DFT results

hybrid DFT (HSE06) run on trigonal BeCdHgS₃ [#156], neutral S antisite on the Hg site, simulation box of 24 atoms finished: calculated maximum gap around the Fermi energy = 0.948 eV, calculated energy of the lowest unoccupied state relative to the highest occupied state = 0.809 eV, net spin magnetization integrated over the cell = 2 Bohr magnetons, largest single-site spin moment (m_max) = 0.672 Bohr magnetons
SOGGA11 run on zinc blende gallium arsenide, Ta replacing Ga, substituted fraction x = 1/16 (remark: doubtful: the moment doesn't fit the electron count, so bands are partly filled on this k-mesh) finished: calculated maximum gap around the Fermi energy = 0.674 eV, calculated energy of the lowest unoccupied state relative to the highest occupied state = 0.000 eV; vs measured: undoped GaAs (zincblende, F-43m): band gap = 1.43 eV